We ran PET-OMat-S (machine-learned potential) on LaYGa2Zn2 (P-3m1) and found that its cell volume per atom is 22 Å^3/atom. When intermetallic Mg6NiPtPd4 (I4/mmm) is calculated with DFT (PBEsol), the cell volume per atom is 15 Å^3/atom.